Calculated properties

SrIrF$_6$ (C2/m, #12) / r2SCAN meta-GGA / energy separation between the spin-up and spin-down valence band maxima 0.25 eV / spin splitting between the conduction band edges 2.47 eV
Sr$_3$Ag$_2$Ga$_9$ (Immm, #71) / r2SCAN meta-GGA / reflectance at a wavelength of 450 nm 63 % / reflectance at a wavelength of 550 nm 62 % / reflectance at a wavelength of 633 nm 61 % / reflectance at a wavelength of 650 nm 61 %